Formula & Symmetry & System & Theory & Remark & Result & observed \\
\hline
hexagonal CdSe & - & - & GGA-PBE & doubtful: it includes the strain energy of another functional's geometry & enthalpy of formation -0.6 eV/atom & formation enthalpy = -136 kJ/mol (hexagonal) \\
Ta$_2$NbHf$_2$C$_5$ & Imm2, no. 44 & - & GGA-PBEsol & - & electronic DOS in a window of about ±0.4 eV centered on the Fermi energy 0.288 states/eV per atom & - \\
HfC & P6$_3$mc, no. 186 & neutral Hf vacancy (site 1 of 2), simulation box of 32 atoms & GGA-PBE & - & average outward displacement of the defect's nearest neighbors 0.149 Å; maximum host-atom displacement 0.226 Å & - \\
GaTlSeTe & P6$_3$mc, no. 186 & sheet, layer number N = 1 & PBE+D3(BJ) & - & energy of cleavage 0.3 J/m2 & - \\
Ga$_5$PAs$_4$ & R3m, no. 160 & - & MACE-MPA-0 (machine-learned potential) & - & arithmetic mean of the Voigt and Reuss shear moduli 36.45 GPa; Hill-averaged Young's modulus 92.95 GPa; elastic stiffness constant C$_{11}$ 124.7 GPa; elastic stiffness constant C$_{12}$ 44.95 GPa; elastic stiffness constant C$_{13}$ 36.89 GPa; elastic stiffness constant C$_{33}$ 132.8 GPa & - \\
Fe$_4$Si$_3$Ge & R3, no. 146 & neutral Fe-on-Si antisite, 32-atom supercell, elemental reference states & r²SCAN & doubtful: the cells may be in different spin or electronic states, so their differences needn't come from the stated change & E$_{form}$ 0.4 eV & - \\
Ga$_5$P$_4$As (010) surface & Cm, no. 8 & t$_{film}$ = 3.9 Å & SevenNet-l3i5 (machine-learned potential) & - & surface energy per unit area 0.5 J/m2 & - \\
B2 AlRu (110) surface & - & t$_{film}$ = 12.6 Å & PW91 & - & E$_{vac}$ − E$_F$ 4.7 eV & - \\
GaInAsSb & R3m & - & GGA-PBE & - & unit cell dimension a 4.386 Å; cell length c 21.68 Å; density 5.260 g/cm³; mean nearest-neighbor separation 2.655 Å; shortest nearest-neighbor distance 2.630 Å & - \\
GaAl3O6 & R3 & Cl substituting for O (site 1 of 2), 1 in 24 & PBE+D3(BJ) & doubtful: it includes the strain energy of another functional's geometry & ΔE$_{sub}$ 7.0 eV & - \\
Ti2VC2N & I4mm & (110) surface, 8.4 Å film & GGA-PBEsol & - & mean nearest-neighbor separation 2.023 Å; film thickness t from the outermost nuclear positions 6.436 Å; shortest nearest-neighbor distance 1.902 Å & - \\
In3Ga2P4As & Imm2 & (010) surface, 4.1 Å film & r²SCAN & - & ionization energy 5.2 eV & - \\
GaCu$_2$ScO$_4$ & P$\bar{3}$m1, no. 164 & Cd dopant on a Ga site, 1/4 substitution & r²SCAN+D3(BJ) & - & total spin moment m$_s$ of the cell 1 μB; highest spin magnetic moment among all atomic sites 0.115 μB & - \\
tetragonal GeO$_2$ & - & Fe dopant on a Ge site, 1/8 substitution & GGA-PBEsol & - & unit cell dimension a 4.416 Å; cell length c 2.897 Å; average distance from the impurity site to the 6 nearest atoms 1.881 Å; atomic volume change ΔΩ/Ω$_0$ -0.711 % & - \\
B2 MgLa & Pm-3m & (110) surface, 16.8 Å film & r²SCAN & - & electronic DOS in a window of about ±0.2 eV centered on the Fermi energy 1.007 states/eV per atom & - \\
Nb$_2$AsP (010) surface & Imm2, no. 44 & t$_{film}$ = 8.5 Å & PET-OMAD-S (machine-learned potential) & - & surface energy per unit area 2.6 J/m2 & - \\